crystal & case & functional & remark & initial-state O 1s binding-energy shift (relative to its element's mean in the defect-free film) [eV] & initial-state O 1s binding-energy shift (relative to the same atom without the defect) [eV] \\
\hline
a-InGaZnO₄ (low density, 5.53 g/cc) & O atom (bonded to 4 In; 3.14 Å from the defect) at interstitial H (charge +1; as a hydroxyl; nearest metals Zn at 2.4 Å, Ga at 2.5 Å, Ga at 2.5 Å, In at 2.6 Å and In at 3.0 Å) & DFT-r2SCAN & not checked against measurements; a learned potential made the glass; without the cell's charged background, about 0.2 eV higher per unit of positive charge; with the core hole its sign may differ & 0.06 & 0.13 \\